α-cristobalite SiO2 (101) with silanol number α_OH = 4.9 nm⁻² (single silanols), O atom (in a molecule with no bond to the surface; bonded to H and C; donating an H bond to O) of intact adsorbed CF3COOH, coverage 0.61 per nm² by PBEsol ΔSCF on r2SCAN+rVV10 geometries (remark: not checked against measurements) => core-level O 1s binding-energy shift (relative to O bonded to H and C in gaseous CF3COOH) -1.25 eV
IGZO (No. 10), complex of an Al dopant on a Ga site and a Si dopant on a Ga site, Ga and Zn ordered in rows, charge +1, atom: O with 1 Si at 1.63 Å and 2 Zn at 2.02 to 2.03 Å, 1.6 Å from the defect by PBEsol ΔSCF on r2SCAN geometries (remark: such values missed their lab check) => core-level O 1s binding-energy shift (relative to the same site in the perfect crystal) 0.82 eV, core-level O 1s binding-energy shift (relative to the mean over O's sites in the perfect crystal) 0.92 eV